Hf at one N site 0.8 Å deep in the N-terminated ε-TaN(10-11) slab, Hf shifts off the site during geometry optimization
functional: rev-vdW-DF2
height of Hf above the clean surface's top atoms: 0.90 Å
displacement of Hf from the lattice site: 1.85 Å
distance from Hf to the nearest N: 2.05 Å
distance from Hf to the nearest Ta: 2.84 Å
Bader charge of Hf: 0.67 e
largest displacement of a host atom: 0.24 Å

free-standing HfO2 slab (parent phase: monoclinic P21/c, orientation: (-111), cation layers: 6), with 2 H2O taken up on each face, doped with 2 N for O and 1 O vacancy per 44 Å² cell, dopants in the middle layers
functional: r2SCAN+rVV10
remark: not checked against measurements
mean change on doping in the bond vectors of cation layer 1 (counted from the surface, mean of both faces): 0.03 Å
mean change on doping in the bond vectors of cation layer 2 (counted from the surface, mean of both faces): 0.08 Å
mean change on doping in the bond vectors of cation layer 3 (counted from the surface, mean of both faces): 0.23 Å

I-covered Nb(110) at a coverage of 6.5 I atoms/nm², starting from the clean surface, reaction HI(g) → I(surface) + 1/2 H2(g), 0.92 nm² supercell
functional: rev-vdW-DF2//r2SCAN+rVV10
remark: r2SCAN+rVV10 missed its lab check
mean reaction energy (from zero up to this coverage): -2.65 eV

Si(001)-2×1 surface without adsorbates, band of the antisymmetric deformation of GeH3 bonded to Si (2 modes per cell) at the reacting site after the step GeH4(g) → GeH3* + H* (at the two atoms of one dimer (bare Si and bare Sn)), 2.4 nm² surface cell
functional: GGA-PBEsol
remark: not checked against measurements; the product may have lower forms
infrared intensity (per cell, field normal to the surface): 1.9 km/mol

S substituting for Ni at the coincidence interface of Si-terminated NiSi2(111) with Ta-terminated WC-type TaN(0001), one solute atom per 0.88 nm², matched at 7:12 surface cells, rotated by 10.9°, TaN strained by -1% and -1%
functional: GGA-PBEsol
remark: not checked against measurements; an idealized interface, with no sites tried inside the TaN; the solute relaxes over 1 Å off that site
segregation energy from a substitutional site in bulk NiSi2 (negative if bound) (most stable site): -2.35 eV

ZnO, Cr_{Zn} center, q = +2, S = 2/2, without phonon–carrier scattering, n_def = 1×10²⁰ cm⁻³
functional: HSE06 (partly with r2SCAN force constants) + T-matrix and Boltzmann transport
remark: the same calculation in r2SCAN missed its lab check on dopants that give free carriers; the defect's scattering is probably a little low; leaves out scattering by the defect's spin or reorientation
mean phonon-defect scattering rate (1.5 THz): 1.2 ns⁻¹
mean phonon-defect scattering rate (2 THz): 4.1 ns⁻¹
mean phonon-defect scattering rate (3 THz): 49 ns⁻¹
mean phonon-defect scattering rate (4 THz): 68 ns⁻¹

zinc-blende SiGe (F-43m), Se_{Si} center, an ordered alloy, charge +1, spin 1/2, about Td symmetry, nucleus: Si with 4 Ge at 2.38 to 2.40 Å, 2.38 Å from the atom with the most spin, mean of 12 alike
functional: r2SCAN on HSE06 geometries
net spin on the atom (in its Voronoi cell): 0.008 electrons

H loss from SiH2I2* to form SiHI2* and H* on the Si-terminated (112) facet of tetragonal-phase WSi2 already carrying 14.5 Si adatoms per nm², supercell area of 1.24 nm²
functional: r2SCAN+rVV10//rev-vdW-DF2
remark: not checked against measurements; the surface itself rearranges; the layer rearranges into a lower form than its reference; an adsorbed state may be short-lived; the search may have missed a lower arrangement of the layer
reaction energy (each species adsorbed separately): -1.39 eV